{"formula": "monoclinic LaCu2InO4", "sg": "C2/m", "case": "(010) slab, 9.1 Å film", "xc": "DFT-PBE", "conduction band minimum below the vacuum level [eV]": 2.78}
{"formula": "rhombohedral LiAlS2", "sg": "R3m", "case": "(11-20) slab, 9.4 Å film", "xc": "vdW-DF-cx", "remark": "doubtful: it includes the strain energy of another functional's geometry", "γ_surf [J m-2]": 0.55}
{"formula": "orthorhombic Ta2O5", "sg": "Cmmm", "case": "(010) slab, 13.1 Å film", "xc": "WC", "E_vac − E_VBM [eV]": 5.67}
{"formula": "CSi7", "sg": "P3m1", "case": "(11-20) surface, 3.6 Å film", "xc": "DFT-PBEsol", "calculated E_g [eV]": 0.74}
{"formula": "orthorhombic SiC", "sg": "Imm2", "case": "v_{C}^{×} defect (site 3 of 3), 30-atom cell, Si-rich", "xc": "DFT-PBEsol", "remark": "doubtful: it includes the strain energy of another functional's geometry", "ΔE_f [eV]": 0.03}
{"formula": "Fe2AsCl", "sg": "P4mm", "case": "sheet, 2 layers", "xc": "DFT (LDA)", "remark": "doubtful", "vacuum work function [eV]": 5.38}
{"formula": "gamma′-TaCo3", "case": "(111) slab, 6.2 Å film", "xc": "MS2", "vacuum work function [eV]": 5.07}
{"formula": "TaNb3N4", "sg": "P-6m2", "case": "C substituting for N (next to 3 Nb and 3 Ta), 1 in 16", "xc": "SevenNet-0 (machine-learned potential)", "energy of substitution [eV]": 0.35}
{"formula": "rhombohedral TaNbC2", "sg": "R-3m", "case": "(10-10) slab, 3.7 Å film", "xc": "DFT-PBE", "nearest-neighbor distance averaged over all atoms [Å]": 2.103, "separation of the film's two opposite outermost atomic planes [Å]": 2.316, "smallest interatomic separation [Å]": 2.081}
{"formula": "rock-salt TlBr", "sg": "Fm-3m", "xc": "DFT-r2SCAN", "calculated largest gap near E_F [eV]": 2.645, "calculated occupied-unoccupied gap [eV]": 2.645, "experiment": "TlBr (CsCl type, Pm-3m): band gap = 2.7 eV (approximate)"}
{"formula": "Ba3Si6N2O12", "sg": "P-3", "xc": "HSE06@PBE", "calculated E_g [eV]": 6.35, "experiment": "optical gap = 5.25 eV (powder, Tauc plot with exponent 1/2, diffuse reflectance)"}
{"formula": "Mg3Zn2CdO6", "sg": "P31m", "case": "(10-10) surface, 14.9 Å film", "xc": "HSEsol", "calculated min. direct gap [eV]": 3.133}
{"formula": "GaS", "case": "atomically thin sheet", "xc": "DFT-PBE", "unit-cell parameter a [Å]": 3.646, "thickness t measured between outermost atomic centres [Å]": 4.668}
{"formula": "monoclinic YSc2In2N5", "sg": "Cm", "case": "v_{Sc}^{×} defect (site 2 of 2), 30-atom cell, from the pure elements", "xc": "TPSS", "remark": "doubtful: it includes the strain energy of another functional's geometry", "ΔE_f [eV]": 9.35}
{"formula": "triclinic GaAlS3", "sg": "P-1", "case": "Li_{i}^{×} defect, 30-atom cell", "xc": "DFT-PBE", "calculated largest gap near E_F [eV]": 1.011, "calculated occupied-unoccupied gap [eV]": 0.000}
{"formula": "2H-WSSe", "sg": "P6_3mc", "case": "atomically thin sheet, 2 layers", "xc": "HSE06@PBE", "remark": "doubtful", "E_vac − E_VBM [eV]": 4.51}
{"formula": "wolframite-type MnMoO4", "sg": "P2/c", "xc": "DFT-HSE06", "calculated occupied-unoccupied gap [eV]": 1.594, "highest spin magnetic moment among all atomic sites [μB]": 4.403}
{"formula": "Ti2HfCN2", "sg": "P3m1", "case": "neutral Ti vacancy (next to 3 C and 3 N), 24-atom cell, from the pure elements", "xc": "DFT-PBEsol", "ΔE_f [eV]": 6.03}
{"formula": "triclinic GeSiN2O", "sg": "P1", "xc": "HSE06@PBE", "calculated largest gap near E_F [eV]": 5.346, "calculated occupied-unoccupied gap [eV]": 5.346}
{"formula": "Cu2Sb-type MnAlGe", "sg": "P4/nmm", "case": "Al_{Mn}^{×} defect, 24-atom cell, from the pure elements", "xc": "MACE-MPA-0 (machine-learned potential)", "ΔE_f [eV]": 0.76}
{"formula": "cubic Co3Cu", "sg": "Pm-3m", "xc": "DFT-PBE", "bulk modulus K [GPa]": 185}
{"formula": "TiO2(B)", "case": "(100) slab, 17.6 Å film", "xc": "DFT-HSE06", "calculated E_g [eV]": 4.28, "experiment": "TiO2 (TiO2 (B), C2/m): band gap = 3.0 eV (n-type)"}
{"formula": "low cristobalite (SiO2)", "case": "(001) slab, 8.7 Å film", "xc": "r²SCAN+D3(BJ)", "calculated E_g [eV]": 4.16, "experiment": "bulk SiO2 (amorphous, fused silica): band gap = 9.0 eV (298 K)"}
{"formula": "cubic ScN", "case": "C_{i}^{×} defect, 32-atom cell, Sc-rich", "xc": "DFT (LDA)", "remark": "doubtful: it includes the strain energy of another functional's geometry", "ΔE_f [eV]": 4.91}
{"formula": "rhombohedral GaAl3As3Bi", "sg": "R3m", "case": "(11-20) slab, 10.3 Å film", "xc": "LAK", "calculated min. direct gap [eV]": 1.177}
{"formula": "orthorhombic TaNbVN3", "sg": "Amm2", "case": "C_{N} defect (next to 2 Ta and 4 V), 6.67% C", "xc": "DFT-r2SCAN", "unit-cell parameter a [Å]": 2.813, "b-axis length [Å]": 2.899, "unit-cell edge length c [Å]": 14.96, "mean dopant–neighbour distance over the 6 closest atoms [Å]": 2.162, "relative change in volume per atom [%]": 0.297}
{"formula": "ZrTiCl8", "sg": "P2", "xc": "PBE+D3(BJ)", "remark": "doubtful", "reciprocal of the direction-averaged inverse hole effective mass [m0]": 1.938}
{"formula": "monoclinic Sc4InN5", "sg": "C2/m", "xc": "DFT-PBE", "calculated largest gap near E_F [eV]": 0.714, "calculated occupied-unoccupied gap [eV]": 0.714}
{"formula": "trigonal InGaNAs", "sg": "P3m1", "case": "(11-20) slab, 5.7 Å film", "xc": "DFT-PBE", "calculated min. direct gap [eV]": 0.698}
{"formula": "orthorhombic BaCaAl4Ga4", "sg": "Cmmm", "xc": "DFT-PBEsol", "D(E) averaged from about 0.4 eV below to about 0.4 eV above E_F [states/eV per atom]": 0.310}
{"formula": "trigonal HfZrS2Te2", "sg": "P3m1", "case": "v_{Hf}^{×} defect, 24-atom cell", "xc": "r²SCAN+D3(BJ)", "D(E) averaged from about 0.4 eV below to about 0.4 eV above E_F [states/eV per atom]": 0.177}
{"formula": "HfZrC2", "sg": "R-3m", "case": "(11-20) surface, 8.2 Å film", "xc": "DFT-PBE", "vacuum work function [eV]": 3.65}